DFT results

With PBEsol ΔSCF on r2SCAN+rVV10 geometries, we obtain for an O atom (bonded to C and Al, and to Cu of the surface) of intact adsorbed AlMe2(OiPr) on bare Cu(111) (coverage 0.67 per nm²) (remark: not checked against measurements) a core-level O 1s binding-energy shift (relative to O bonded to C and Al in gaseous AlMe2(OiPr), after adding the adsorbate-free surface's work function) of -1.03 eV.
With RPBE ΔSCF on r2SCAN+rVV10 geometries, we obtain for an O atom (bonded to 3 Ir of the surface) of the adsorbed product of the step OH* → O* + H* (earlier: OH is adsorbed alone) on bare Ir(111) (coverage 0.98 per nm²) (remark: not checked against measurements; the product may have lower forms) an O 1s BE shift from O with 2 bonded H neighbors in H2O vapor (WF of the adsorbate-free surface added) of -4.27 eV.
With HSE06 ΔSCF on r2SCAN geometries, we obtain for an O atom (neighbours Zn at 1.88 Å (which has 4 O), Zn at 1.94 Å (4 O), Zn at 1.97 Å (4 O), Zn at 1.99 Å (4 O)) in a-InZnO (In:Zn = 1:3) (pristine, quenched model 6) (remark: not checked against measurements; a learned potential made the glass) a ΔE_B(O 1s) with respect to the pristine-film O average of 0.38 eV.
Calculations on an O atom (neighbours Zn at 1.91 Å (which has 4 O), Zn at 2.00 Å (5 O), In at 2.11 Å (6 O), Zn at 2.40 Å (5 O)) in a-InZnO (In:Zn = 1:2) (pristine, quenched model 3) with r2SCAN ΔSCF (remark: not checked against measurements; a learned potential made the glass) yield a ΔE_B(O 1s) with respect to the pristine-film O average of -0.84 eV.
With r2SCAN ΔSCF on HSE06 geometries, we obtain for an O atom (bonded to 3 Hf at 2.01 to 2.15 Å; 1.7 Å from the defect's centre; 0.8 Å into the amorphous HfO2 from the SiO2/HfO2 interface nearest the channel's upper face) at an O vacancy (charge +2; 0.6 Å into the amorphous SiO2 from the SiO2/HfO2 interface nearest the channel's upper face) in a stack of HfO2/SiO2/(110) Si heterostructure (remark: atoms' shifts narrowly missed their lab check; one small model of the interface; includes a wider rearrangement of the stack; a final state kept from drawing electrons into an empty level; includes this model's interface dipole) an O 1s CLS vs. the average BE in the interior of the defect-free a-SiO2 layer atop the channel of -0.67 eV.
With PBEsol ΔSCF on r2SCAN+rVV10 geometries, we obtain for an O atom (in C2H6OSSb; bonded to C and Sb; accepting an H bond from O) of the adsorbed product of the step O-Sb(OEt)2* + H2S → O-Sb(OEt)(SH)* + EtOH (earlier: Sb(OEt)3 binds at O-H and loses OEt as EtOH) on low-cristobalite SiO2 (101) facet terminated by single silanols at 4.9/nm² (adsorbate coverage of 0.61 per nm²) (remark: not checked against measurements; the product may have lower forms; less sure, as electrons probably drifted into a level that the hole pulls down) a core-level O 1s binding-energy shift (relative to O bonded to C and Sb in gaseous Sb(OEt)3) of 0.33 eV.
Calculations on an O atom (of a hydroxyl; neighbours In at 2.12 Å (which has 4 O), In at 2.32 Å (5 O), In at 2.60 Å (6 O); H at 0.973 Å; 0.97 Å from the defect) at interstitial H (charge +1; as a hydroxyl; nearest metals In at 2.5 Å, In at 2.7 Å, In at 2.8 Å, Zn at 2.9 Å and Zn at 3.1 Å) in amorphous In-Ga-Zn-O (In:Ga:Zn = 2:1:3) with r2SCAN ΔSCF (remark: a learned potential made the glass; without the cell's charged background, about 0.2 eV higher per unit of positive charge) yield a ΔE_B(O 1s) with respect to the pristine-film O average of 1.90 eV.
Calculations on an O atom (neighbours Ga at 1.82 Å (which has 4 O), Zn at 2.07 Å (4 O), Zn at 2.15 Å (5 O), In at 2.22 Å (5 O); 3.13 Å from the defect) at an O vacancy holding one H (charge -1; as H on metal; the missing O was bonded to 2 Ga and 2 Zn; nearest metals Ga at 1.8 Å, Zn at 2.2 Å, Ga at 2.4 Å, Zn at 3.3 Å and Ga at 3.6 Å) in amorphous In-Ga-Zn-O (In:Ga:Zn = 1:3:2) with LAK ΔSCF on r2SCAN geometries (remark: not checked against measurements; a learned potential made the glass; metals trap two of the electrons, and in HSE06 such forms are almost never as stable as charge +1; without the cell's charged background, about 0.2 eV higher per unit of positive charge) yield a ΔE_B(O 1s) with respect to the pristine-film O average of -0.95 eV.
With HSE06 ΔSCF on r2SCAN geometries, we obtain for an O atom (neighbours Ga at 1.81 Å (which has 3 O), Ga at 1.88 Å (4 O), Zn at 1.98 Å (4 O); 2.61 Å from the defect) at an O vacancy holding two H (charge 0; as two H on metals; the missing O was bonded to 2 Ga and 1 Zn; nearest metals Ga at 1.8 Å, Ga at 1.9 Å, Zn at 2.5 Å, Ga at 2.6 Å and Zn at 3.2 Å) in amorphous In-Ga-Zn-O (In:Ga:Zn = 1:3:6) (remark: not checked against measurements; a learned potential made the glass) a ΔE_B(O 1s) with respect to the pristine-film O average of 0.29 eV.
With r2SCAN ΔSCF on HSE06 geometries, we obtain for an O atom (bonded to 3 Hf at 2.04 to 2.13 Å; 2.7 Å from the defect's centre; 1.7 Å into the amorphous HfO2 from the interface) at an O vacancy with added H (charge +3; 2.7 Å into the amorphous HfO2 from the interface) in a stack of HfO2 on InGaZnO4 (both amorphous) (remark: atoms' shifts narrowly missed their lab check; one small model of the interface; includes a wider rearrangement of the stack; atoms move off their sites; the passivant doesn't stay bonded at the defect) an O 1s binding energy shift with respect to the same atom without the defect of 0.63 eV.
Calculations on an O atom (neighbours In at 2.08 Å (which has 5 O), In at 2.16 Å (5 O), In at 2.23 Å (5 O), In at 2.24 Å (4 O); 2.61 Å from the defect) at an O vacancy (charge 0; the missing O was bonded to 4 In; nearest metals In at 1.7 Å, In at 2.0 Å, In at 2.3 Å, In at 2.7 Å and In at 3.4 Å) in amorphous In2O3 with HSE06 ΔSCF on r2SCAN geometries (remark: not checked against measurements; a learned potential made the glass) yield a ΔE_B(O 1s) with respect to the pristine-film O average of 0.55 eV.
With HSE06 ΔSCF on r2SCAN geometries, we obtain for the O atom (of those within 4 Å) whose 1s level changes most at an O vacancy holding two H (charge 0) in amorphous InGaZnO4 cooled from the melt at 3 K/ps (remark: not checked against measurements; a learned potential made the glass; some sites include a lasting rearrangement of the glass) an average O 1s binding energy shift of 8 sites with respect to the O average in the defect-free film of -0.16 eV, an O 1s core-level binding energy shift relative to the O average in the defect-free film (minimum over 8 sites) of -0.69 eV, an O 1s chemical shift with respect to the average O 1s binding energy in the defect-free film, highest of 8 sites of 0.26 eV and a site-to-site variation (1σ) in the O 1s core-level shift across 8 sites of 0.37 eV.
Calculations on an O atom (in C2H5O; bonded to C, and to Sn of the surface; accepting 2 H bonds from O) of the adsorbed product of the step OH* + EtOH → OEt* + H2O on hydroxylated rutile SnO2(110) slab, 4.7 terminal OH and 4.7 μ-OH per nm² (adsorbate coverage of 0.78 per nm²) with r2SCAN ΔSCF on r2SCAN+rVV10 geometries (remark: not checked against measurements; the product may have lower forms) yield an O 1s core-electron binding-energy shift with respect to O bonded to H and C in gaseous C2H5OH of -2.56 eV, an initial-state part of the O 1s shift (relative to O bonded to H and C in gaseous EtOH) of 0.16 eV and a final-state (screening) part of the O 1s shift (relative to O bonded to H and C in gaseous EtOH) of -2.72 eV.
Calculations on an O atom (in C2HF3O2; bonded to H and C; accepting an H bond from O) of reacted CF3COOH (inserted into a surface Si-N bond) on amorphous Si2N2O with surface densities of 1.7 NH2, 3.4 OH and 3.4 NH per nm² (adsorbate coverage of 0.85 per nm²) with PBEsol ΔSCF on r2SCAN+rVV10 geometries (remark: not checked against measurements; one small patch, and a learned potential made the glass; the surface is metastable, as it has a lower form; other products may be lower) yield an O 1s BE shift (ref. O bound to H and C in CF3COOH gas) of -2.63 eV.
With r2SCAN ΔSCF on HSE06 geometries, we obtain for an O atom (bonded to 3 Hf at 2.00 to 2.12 Å; 2.6 Å from the defect's centre; 3.8 Å into the amorphous HfO2 from the interface) at an O vacancy (charge 0; 3.2 Å into the amorphous HfO2 from the interface) in a stack of HfO2/Si(001) stack (remark: atoms' shifts narrowly missed their lab check; one small model of the interface) an E_B − ⟨E_B⟩ for O 1s (average taken inside the amorphous HfO2 without the defect) of 0.35 eV.
Calculations on an O atom (of a hydroxyl; neighbours Zn at 2.03 Å (which has 4 O), Zn at 2.12 Å (5 O), In at 2.14 Å (5 O); H at 0.995 Å; 1.0 Å from the defect) at interstitial H (charge +1; as a hydroxyl; nearest metals Zn at 2.4 Å, Zn at 2.4 Å, Zn at 2.4 Å, Zn at 2.6 Å and In at 2.7 Å) in amorphous In-Ga-Zn-O (In:Ga:Zn = 1:1:4) with LAK ΔSCF on r2SCAN geometries (remark: a learned potential made the glass; includes a lasting rearrangement of the glass; without the cell's charged background, about 0.2 eV higher per unit of positive charge) yield a ΔE_B(O 1s) with respect to the pristine-film O average of 1.09 eV.